| Formula | Symmetry | System | measured | Functional | Formation energy [eV atom⁻¹] |
|---|---|---|---|---|---|
| hexagonal RbMnBr3 | P63/mmc, hexagonal | - | - | r²SCAN+U+rVV10 | -1.58 |
| orthorhombic Nb2Ni3Sb3 | Imm2, orthorhombic | - | - | DFT-r2SCAN | -0.34 |
| orthorhombic CaHfF6 | Cmcm, orthorhombic | - | - | DFT-HSE06 | -4.01 |
| rhombohedral Sb | R-3m, rhombohedral | - | Sb (amorphous, IV, explosive): formation enthalpy = 0.11 eV/atom (298 K, relative to crystalline Sb III) | r²SCAN+rVV10 | 0.00 |
| Cu3CrF12 | P21/c | - | - | r²SCAN+U | -2.02 |
| tetragonal PmAu4Zn2 | I4/mmm, tetragonal | - | - | DFT-PBEsol | -0.53 |
| tetragonal KTiAs | P4/nmm, tetragonal | - | - | DFT-r2SCAN | -0.71 |
| cubic Na2Te | Fm-3m, cubic | - | formation enthalpy = -343.2 kJ/mol | r²SCAN+rVV10 | -1.10 |
| monoclinic NbOI2 | C2, monoclinic | - | - | rev-vdW-DF2 | -1.36 |
| trigonal Cs4Co2Fe2O9 | P-3, trigonal | - | - | DFT-r2SCAN | -1.56 |
| orthorhombic Ba2InHO3 | Immm, orthorhombic | - | - | DFT-r2SCAN | -2.10 |
| NiAs-type VS | - | spin polarisation off | VS (B8, P63/mmc): formation enthalpy = -188 kJ/mol (298 K) | DFT-r2SCAN | -1.01 |
| monoclinic BaP3 | P21/c, monoclinic | - | - | r²SCAN+rVV10 | -0.84 |
| BiGeTaO6 | P-421m | - | - | r²SCAN+rVV10 | -2.14 |
| monoclinic Ni6GeBi3S4 | Cm, monoclinic | - | - | r²SCAN+rVV10 | -0.33 |
| rhombohedral LaY3O6 | R3, rhombohedral | - | - | DFT-r2SCAN | -3.77 |